Within PBEsol, CdMg16Sr7P16 in No. 164 is found to have a net spin moment of 0.0 μ_B/atom. a (0 0 1)-oriented anti-K2NiF4-type Bi2Ca4O surface was studied in r²SCAN+rVV10, where its E_vac − E_VBM equals 3.8 eV.